DFT results

MnFe64Si63 (Pm-3m) was studied in r²SCAN, where its cohesive energy (E_coh) equals 4.92 eV/atom.
Within r²SCAN, Hf5ZrON4 (Cm) is found to have a cohesive energy (E_coh) of 7.25 eV/atom and an electronic DOS g(E_F) of 0.343 per eV per atom.
Within r²SCAN, Ir7WN16 (P1) is found to have a cohesive energy (E_coh) of 5.29 eV/atom.